Ru1 Ta4 (I4/m) by PET-MAD-S 1.6 (machine-learned potential) => wavenumber of the lowest-lying optical phonon at the Brillouin zone centre (negative if imaginary) 115.3 cm-1
Ag14 Au1 Zn1 (Amm2), neutral hydrogen interstitial defect (H_i), 32-atom simulation cell by r2SCAN+D3(BJ)-ATM => mean density of states in a window of roughly ±0.4 eV centred on EF 0.240 states/eV per atom